DFT results

1. AuCuLa2Sn2Zn4 in Amm2: HISS DOS near EF (about ±0.4 eV) 0.320 states/eV per atom
2. CoCu10Pt in C2/m, pressurized to 1.5 GPa: WC DOS near EF (about ±0.4 eV) 0.548 states/eV per atom, spin polarisation in the vicinity of the Fermi level -42.92 %, max. atomic spin moment ms 1.333 μB
3. HfPdSi2Ta in Cm: GGA-PBEsol DOS near EF (about ±0.4 eV) 0.345 states/eV per atom, frequency of the highest optical mode at Γ in the computed cell 497.0 cm-1, alloy formation enthalpy from the Immm parent compounds Hf2PdSi2 and Ta2PdSi2 -14.86 meV/atom
4. B2InN2P in P3m1: LDA DOS near EF (about ±0.4 eV) 0.212 states/eV per atom
5. SnZr3 in Pm-3m: r²SCAN DOS near EF (about ±0.4 eV) 1.122 states/eV per atom, frequency of the highest optical mode at Γ in the computed cell 199.2 cm-1
6. CoNiZr4 in I422: HSE DOS near EF (about ±0.4 eV) 0.814 states/eV per atom, frequency of the highest optical mode at Γ in the computed cell 203.4 cm-1, alloy formation enthalpy from the I4/mcm parent compounds Zr2Co and Zr2Ni 12.50 meV/atom
7. AlHf2Rh6Sc3 in Immm, -2.4% (010) biaxial strain: GGA-PBEsol DOS near EF (about ±0.4 eV) 0.574 states/eV per atom, strain energy Es 2.273 meV/atom, mean biaxial stress (tension positive) -0.289 GPa
8. LaLuScCu3 in I4/mmm: HISS DOS near EF (about ±0.4 eV) 0.608 states/eV per atom
9. Co4NiPdY6 in I4/mmm, -1.2% [100] uniaxial strain: r²SCAN+rVV10 DOS near EF (about ±0.4 eV) 0.453 states/eV per atom, spin polarisation in the vicinity of the Fermi level 21.14 %, max. atomic spin moment ms 1.358 μB
10. ordered InAs0.25P0.75 in Pm-3m: r²SCAN DOS near EF (about ±0.4 eV) 0.485 states/eV per atom, frequency of the highest optical mode at Γ in the computed cell 246.4 cm-1, alloy formation enthalpy from the Fm-3m parent compounds InP and InAs 8.981 meV/atom
11. YGa in Cmcm: rSCAN DOS near EF (about ±0.4 eV) 0.678 states/eV per atom
12. hcp Ca in P63/mmc: HSE DOS near EF (about ±0.4 eV) 0.975 states/eV per atom
13. FeCoNi2 in P4/mmm: AM05 DOS near EF (about ±0.4 eV) 0.876 states/eV per atom, spin polarisation in the vicinity of the Fermi level -44.55 %, max. atomic spin moment ms 2.724 μB
14. CoNb10Rh in C2/m: vdW-DF3-opt2 DOS near EF (about ±0.4 eV) 0.951 states/eV per atom
15. TaVCu6Zn4 in I4/mmm, +1.2% shear strain between [110] and [001]: HSE DOS near EF (about ±0.4 eV) 0.353 states/eV per atom, strain energy Es 0.589 meV/atom, τ 1.192 GPa
16. Al8Ni3Pt in Pm-3m: BEEF-vdW DOS near EF (about ±0.4 eV) 0.433 states/eV per atom, shear modulus (VRH average) 48.04 GPa, VRH Young's modulus 126.3 GPa, alloy formation enthalpy from the Fm-3m parent compounds PtAl2 and NiAl2 3.378 meV/atom, Poisson's ratio (Voigt–Reuss–Hill average) 0.315, polycrystalline longitudinal sound velocity 5.908 km/s
17. HfRu2Y in P4/mmm: LDA DOS near EF (about ±0.4 eV) 0.530 states/eV per atom
18. S8SnTi2Zr in P2/m, +0.75% (001) biaxial strain: GFN1-xTB (tight binding) (remark: doubtful: it relaxed to a cell whose proportions differ from the given one's by over 8%) DOS near EF (about ±0.4 eV) 0.933 states/eV per atom, strain energy Es 0.840 meV/atom, mean biaxial stress (tension positive) 0.886 GPa
19. Hf5Sc in P-62m: AM05 DOS near EF (about ±0.4 eV) 0.878 states/eV per atom
20. CuPt2Ru3Sc3Zr3 in Imm2: GGA-PBEsol DOS near EF (about ±0.4 eV) 0.606 states/eV per atom, shear modulus (VRH average) 46.65 GPa, VRH Young's modulus 127.9 GPa, frequency of the highest optical mode at Γ in the computed cell 273.5 cm-1, alloy formation enthalpy from the F-43m parent compounds ScZrRuPt and ScZrRuCu -12.64 meV/atom, Poisson's ratio (Voigt–Reuss–Hill average) 0.370
21. Ni2Cu in P-3m1: r²SCAN DOS near EF (about ±0.4 eV) 0.978 states/eV per atom, spin polarisation in the vicinity of the Fermi level -66.59 %, max. atomic spin moment ms 0.699 μB
22. YHfAg in P21/m: MS-PBEl DOS near EF (about ±0.4 eV) 0.815 states/eV per atom
23. YGa2 in P6/mmm: BLYP DOS near EF (about ±0.4 eV) 0.426 states/eV per atom
24. O4W2Zn in Fd-3m: LDA DOS near EF (about ±0.4 eV) 0.376 states/eV per atom
25. VMoIr6 in Fm-3m: LDA DOS near EF (about ±0.4 eV) 0.737 states/eV per atom, shear modulus (VRH average) 244.9 GPa, VRH Young's modulus 604.0 GPa, frequency of the highest optical mode at Γ in the computed cell 221.3 cm-1, alloy formation enthalpy from the Pm-3m parent compounds VIr3 and MoIr3 -1.773 meV/atom, Poisson's ratio (Voigt–Reuss–Hill average) 0.233
26. AuCuY10 in I4/mmm: GGA-PBEsol DOS near EF (about ±0.4 eV) 1.409 states/eV per atom, shear modulus (VRH average) 24.35 GPa, VRH Young's modulus 62.60 GPa, C11 74.08 GPa, C12 37.73 GPa, C13 38.97 GPa
27. Y6Pd2LiHg3 in I4mm: r²SCAN+SOC DOS near EF (about ±0.4 eV) 0.648 states/eV per atom
28. Al4PdPt in P4/mmm: HSEsol (remark: doubtful) DOS near EF (about ±0.4 eV) 0.342 states/eV per atom
29. AlC2MoNb2 in P63mc: HSE DOS near EF (about ±0.4 eV) 0.322 states/eV per atom
30. OSbTa in P21/c: LDA DOS near EF (about ±0.4 eV) 0.482 states/eV per atom
31. α-Ti in P63/mmc: HSE DOS near EF (about ±0.4 eV) 0.670 states/eV per atom
32. LaZnAl2Si in Fmm2: GGA-PBEsol DOS near EF (about ±0.4 eV) 0.452 states/eV per atom